Calculated properties

r2SCAN predicts that TiV₂Sb (P4₂/mmc, no. 131) has an elastic constant C11 of 251 GPa, an elastic constant C12 of 38.3 GPa, an elastic constant C13 of 57.4 GPa, an elastic constant C33 of 204 GPa, an elastic constant C44 of 56.4 GPa and an elastic constant C66 of 44.0 GPa.